Pt3Pd7 (C2/m), (100) face, 20.6 Å slab; HSE06 hybrid DFT; vacuum work function: 5.06 eV
Hf2Zr7 (P-62m), (10-10) face, 22.4 Å slab; HSE12s; vacuum work function: 4.27 eV
Ti3SiO (Cmcm), (110) face, 9.0 Å slab; DFT-LDA; vacuum work function: 3.38 eV
HfMoN (P4/nmm), (110) face, 9.0 Å slab; optB88-vdW; vacuum work function: 4.00 eV